{"compound": "Mg2CdZnTe4", "space_group": "R3m", "system": "(11-20) surface, 6.7 Å film", "method": "DFT (r2SCAN)", "ionization potential (IP) [eV]": 5.71}
{"compound": "InMoO4", "space_group": "Cmmm, no. 65", "system": "(010) face, film 6.8 angstroms in thickness", "method": "PBEsol+U+SOC", "ionization potential (IP) [eV]": 5.84}
{"compound": "AgLaSeTe", "space_group": "R-3m, no. 166", "system": "(11-20) face, film 7.1 angstroms in thickness", "method": "DFT (r2SCAN)", "ionization potential (IP) [eV]": 4.62}
{"compound": "CdPb2SeTe2", "space_group": "Imm2, no. 44", "system": "(010) face, film 6.2 angstroms in thickness", "method": "hybrid DFT (HSE06)", "ionization potential (IP) [eV]": 4.81}
{"compound": "Li2TeI6", "system": "sheet", "method": "DFT-LDA", "ionization potential (IP) [eV]": 6.55}
{"compound": "lanthanum sulfofluoride", "space_group": "P-6m2, no. 187", "system": "(11-20) face, film 4.1 angstroms in thickness", "method": "DFT (r2SCAN)", "ionization potential (IP) [eV]": 6.97}
{"compound": "nickel tungsten oxide", "space_group": "P2_1/c, no. 14", "system": "(001) face, film 5.0 angstroms in thickness", "method": "HSEsol", "ionization potential (IP) [eV]": 8.09}
{"compound": "AgHS", "space_group": "Ama2, no. 40", "system": "(110) face, film 6.5 angstroms in thickness", "method": "DFT (PBEsol)", "ionization potential (IP) [eV]": 5.42}
{"compound": "Mn2Ag2AlS6", "system": "(010) film, about 10 Å thick (on the ordered crystal's own axes), with Se for the outermost S", "method": "hybrid DFT (HSE06)", "remark": "doubtful: the cells may be in different spin or electronic states, so their differences needn't come from the stated change", "ionization potential (IP) [eV]": 6.26}
{"compound": "AuScBaTe3", "space_group": "P2_1/m, no. 11", "system": "(001) face, film 9.6 angstroms in thickness", "method": "DFT (r2SCAN)", "ionization potential (IP) [eV]": 4.94}
{"compound": "silver gallium ditelluride", "space_group": "P2_1/c, no. 14", "system": "(010) face, film 4.1 angstroms in thickness", "method": "hybrid DFT (HSE06)", "ionization potential (IP) [eV]": 5.93}
{"compound": "alpha-Cu2BaSe2", "system": "(001) face, film 16.0 angstroms in thickness", "method": "hybrid DFT (HSE06)", "ionization potential (IP) [eV]": 3.44}
{"compound": "BeCN2", "space_group": "I-4m2, no. 119", "system": "(100) face, film 11.8 angstroms in thickness", "method": "hybrid DFT (HSE06)", "ionization potential (IP) [eV]": 6.86}
{"compound": "HgCd3S2Te2", "space_group": "P3m1, no. 156", "system": "(11-20) face, film 6.5 angstroms in thickness", "method": "hybrid DFT (HSE06)", "ionization potential (IP) [eV]": 5.99}
{"compound": "MgCdSe2", "space_group": "Cm", "system": "(010) surface, 10.6 Å film", "method": "DFT (r2SCAN)", "ionization potential (IP) [eV]": 6.24}
{"compound": "TeAsCl", "space_group": "P6_3mc, no. 186", "system": "2D sheet, layer number N = 1", "method": "HISS", "remark": "doubtful", "ionization potential (IP) [eV]": 7.92}
{"compound": "GaIn4N5", "space_group": "Imm2, no. 44", "system": "(100) face, film 5.2 angstroms in thickness", "method": "SOGGA", "ionization potential (IP) [eV]": 5.01}
{"compound": "chromic iodide", "system": "2D sheet", "method": "HISS", "ionization potential (IP) [eV]": 6.76}
{"compound": "Bi2Ba2S5", "space_group": "C2/m, no. 12", "system": "(100) face, film 11.8 angstroms in thickness", "method": "DFT-LDA", "ionization potential (IP) [eV]": 4.05}
{"compound": "Zn2MgS3", "space_group": "Imm2, no. 44", "system": "(010) face, film 11.6 angstroms in thickness", "method": "DFT (PBEsol)", "ionization potential (IP) [eV]": 6.43}
{"compound": "Ga6PAs5", "space_group": "C2, no. 5", "system": "(100) face, film 17.9 angstroms in thickness", "method": "PBEsol+D3(BJ)", "ionization potential (IP) [eV]": 4.97}
{"compound": "GeSe", "system": "Al substituting for Ge in a sheet, 6.25% Al", "method": "HISS", "remark": "doubtful", "ionization potential (IP) [eV]": 5.31}
{"compound": "GaHg2CsSe4", "system": "thin (001)-oriented layer, thickness: approx. 9 Å, indexing: ordered cell, substitution: Zn for outermost Hg", "method": "DFT (PBEsol)", "ionization potential (IP) [eV]": 5.69}
{"compound": "AgSCO3F3", "space_group": "R-3, no. 148", "system": "2D sheet, 2L", "method": "rev-vdW-DF2", "ionization potential (IP) [eV]": 6.92}
{"compound": "Tl2MgSiTe4", "space_group": "I-42m, no. 121", "system": "(100) face, film 12.5 angstroms in thickness", "method": "DFT-LDA", "ionization potential (IP) [eV]": 5.60}
{"compound": "In2CuAgSe4", "space_group": "I-42m, no. 121", "system": "(100) face, film 5.9 angstroms in thickness", "method": "HSEsol", "ionization potential (IP) [eV]": 6.07}
{"compound": "Zn3Hg2S5", "space_group": "Imm2, no. 44", "system": "(010) face, film 9.9 angstroms in thickness", "method": "DFT (r2SCAN)", "ionization potential (IP) [eV]": 5.86}
{"compound": "Zn3Be2SSe4", "space_group": "Cm, no. 8", "system": "(010) face, film 5.7 angstroms in thickness", "method": "hybrid DFT (HSE06)", "ionization potential (IP) [eV]": 6.46}
{"compound": "Cs2PbCl2At2", "space_group": "I4/mmm", "system": "(100) surface, 8.5 Å film", "method": "DFT (r2SCAN)", "ionization potential (IP) [eV]": 5.17}
{"compound": "PbAt2", "space_group": "R-3m", "system": "sheet, 1 layer", "method": "hybrid DFT (HSE06)", "ionization potential (IP) [eV]": 6.37}
{"compound": "PbHfO3", "space_group": "C2/m", "system": "(110) surface, 7.5 Å film", "method": "r²SCAN+rVV10", "ionization potential (IP) [eV]": 5.45}
{"compound": "Zr2SSe3", "space_group": "Pmn21", "system": "sheet, 2 layers", "method": "DFT-LDA", "remark": "doubtful", "ionization potential (IP) [eV]": 5.83}